Calculated properties

* PbSnSTe [Pmm2], +3% biaxial strain in the (001) plane: r²SCAN theoretical band gap 0.2 eV
* Ga₅AlN₅P [#156], at 16 GPa: PBEsol change in volume -8.134 %
* hexagonal BaCl₂: LDA hole mass (harmonic mean over directions) 1.073 m_e
* In₂SbAsSe₃Te₃, two-dimensional crystal: PET-MAD-S 1.6 (machine-learned potential) formation energy -0.3 eV/atom
* TaN [#194], on the lattice of TcN: r²SCAN density of states within about 0.2 eV of the Fermi level 0.223 states/eV per atom, mean Fermi velocity 5.412 10⁵ m/s
* ordered Sn₂.₅Si₁.₅C [#8]: PET-OMat-S (machine-learned potential) (remark: without LO-TO splitting) highest zone-center phonon frequency 962 cm-1
* Ga2Al2SnO8 [C2/m], -1% biaxial strain in the (001) plane: PBEsol mean electron effective mass 0.33 m_e
* ZrWO₅ [#38]: r²SCAN volume 14 Å³/atom